First-principles data

crystal, system, method, remark, "r(C-Al) at the TS, bond formed [Å]", "r(Al-F) at the TS, bond formed [Å]", "aluminum-carbon distance in the transition-state geometry, for the bond that breaks [Å]", "fluorine-aluminum distance in the transition-state geometry, for the bond that breaks [Å]", lower bound on the imaginary frequency of the transition state [cm^-1]
"fluorinated alpha-Al2O3(0001), 10.2 F/nm²", "ligand transfer F* + AlCl(CH3)2 → CH3* + AlFCl(CH3), which hands CH3 to a top Al atom (originally bonded to 2 O and 2 F), 1.37 nm² supercell", r²SCAN+rVV10, the starting site has a lower form, 1.95, 1.73, 3.05, 1.89, 61
amorphous AlF3, "ligand transfer F* + AlCl(CH3)2 → CH3* + AlFCl(CH3), which hands CH3 to a top Al atom (originally bonded to 5 F), 1.39 nm² supercell", r²SCAN+rVV10, one site of one small amorphous model, 2.01, 1.73, 2.57, 1.95, 113